First-principles data

HSE run on Sc3Se2S(001) surface (Immm, No. 71), 11.4 Å thick film (remark: doubtful: it includes the strain energy of another functional's geometry) finished: surface energy = 0.67 J/m²
r²SCAN run on Ga4N3P(11-20) surface (R3m, No. 160), 5.0 Å thick film finished: surface energy = 1.18 J/m²
SevenNet-0 (machine-learned potential) run on Zr4TaC4 (I4/m), (100) surface, 14.5 Å film finished: surface energy = 1.89 J/m²
optB86b-vdW run on NiPdLaGe2(100) surface (P4/nmm, No. 129), 6.3 Å thick film (remark: doubtful: it includes the strain energy of another functional's geometry) finished: surface energy = 1.45 J/m²
HSE run on VTc (Pm-3m), (110) surface, 6.3 Å film (remark: doubtful: it includes the strain energy of another functional's geometry) finished: surface energy = 3.53 J/m²
HSEsol run on Ta2Pd3 (I4/mmm), (110) surface, 6.0 Å film (remark: doubtful: it includes the strain energy of another functional's geometry) finished: surface energy = 2.41 J/m²
SevenNet-l3i5 (machine-learned potential) run on Ag2CoSc3(010) surface (Cmmm, No. 65), 13.7 Å thick film finished: surface energy = 1.00 J/m²
HSE run on AlHf4C2Se(11-20) surface (P-6m2, No. 187), 5.0 Å thick film (remark: doubtful: it includes the strain energy of another functional's geometry) finished: surface energy = 2.34 J/m²
GGA-PBEsol run on Sn3CuAu2(11-20) surface (P6322, No. 182), 7.4 Å thick film finished: surface energy = 0.79 J/m²
HSE run on Ag2GaAl4 (R-3m), (11-20) surface, 4.5 Å film (remark: doubtful: it includes the strain energy of another functional's geometry) finished: surface energy = 0.87 J/m²
HSE12s run on In4CuAg2(001) surface (C2/m, No. 12), 5.4 Å thick film (remark: doubtful: it includes the strain energy of another functional's geometry) finished: surface energy = 0.62 J/m²
HSEsol run on Cu2SiS3(100) surface (Cmc21, No. 36), 5.4 Å thick film (remark: doubtful: it includes the strain energy of another functional's geometry) finished: surface energy = 0.28 J/m²
HSE run on ZnHg3S4(010) surface (Cm, No. 8), 8.1 Å thick film finished: surface energy = 0.22 J/m²
GGA-PBEsol run on Fe2Mn5(001) surface (C2/c, No. 15), 15.6 Å thick film (remark: doubtful) finished: surface energy = 3.66 J/m²
GAM run on HfCoGe2 (P4/nmm), (100) surface, 11.3 Å film (remark: doubtful: it includes the strain energy of another functional's geometry) finished: surface energy = 1.78 J/m²
r²SCAN run on AlFe2Si(110) surface (P4/mmm, No. 123), 3.9 Å thick film finished: surface energy = 1.67 J/m²
rev-vdW-DF2 run on Ga2Zn2MgBa(11-20) surface (P-3m1, No. 164), 8.8 Å thick film (remark: doubtful: it includes the strain energy of another functional's geometry) finished: surface energy = 0.77 J/m²
GGA-PBEsol run on ZnTi2Ge3(010) surface (Amm2, No. 38), 5.5 Å thick film (remark: doubtful: the cells may differ in a second way, such as a distortion that only some of them made, so their differences needn't come from the stated change) finished: surface energy = 2.04 J/m²
r²SCAN run on YSbS3(010) surface (P21/m, No. 11), 12.2 Å thick film finished: surface energy = 0.49 J/m²
HSE run on Ga2SiS(110) surface (I-42d, No. 122), 9.8 Å thick film finished: surface energy = 0.71 J/m²
r2SCAN+D3(BJ) run on Na2FrAsS4(100) surface (I-42m, No. 121), 14.4 Å thick film finished: surface energy = 0.36 J/m²
r2SCAN+D3(BJ)-ATM+SOC run on L12 SnPt3(311) surface (Pm-3m, No. 221), 3.6 Å thick film (remark: doubtful: it includes the strain energy of another functional's geometry) finished: surface energy = 1.78 J/m²
MACE-MPA-0 (machine-learned potential) run on Ga2Zn2Sc(100) surface (I4/mmm, No. 139), 3.9 Å thick film finished: surface energy = 1.03 J/m²
r²SCAN run on IrTaHf2(110) surface (P4/mmm, No. 123), 4.6 Å thick film finished: surface energy = 1.89 J/m²
SevenNet-0 (machine-learned potential) run on IrRb2O2F4(110) surface (C2/m, No. 12), 10.3 Å thick film finished: surface energy = 0.23 J/m²
HSE12s run on AlNiNO(101) surface (P4/nmm, No. 129), 15.6 Å thick film (remark: doubtful: it includes the strain energy of another functional's geometry) finished: surface energy = 0.54 J/m²
r²SCAN run on SnPbSe2(11-20) surface (R-3m, No. 166), 8.5 Å thick film finished: surface energy = 0.22 J/m²
HSE run on GaNiFeMn(110) surface (F-43m, No. 216), 6.0 Å thick film (remark: doubtful: it includes the strain energy of another functional's geometry) finished: surface energy = 1.00 J/m²
MACE-MPA-0 (machine-learned potential) run on NiMg(10-10) surface (P63/mmc, No. 194), 12.9 Å thick film finished: surface energy = 1.44 J/m²
BLYP run on Ag5Pt3(110) surface (P4/mmm, No. 123), 7.9 Å thick film (remark: doubtful: it includes the strain energy of another functional's geometry) finished: surface energy = 0.81 J/m²
HSEsol run on TaAgRb2S4(010) surface (Fddd, No. 70), 13.5 Å thick film (remark: doubtful: it includes the strain energy of another functional's geometry) finished: surface energy = 0.19 J/m²
HSE run on PZO(100) surface (P21/c, No. 14), 13.9 Å thick film finished: surface energy = 0.37 J/m²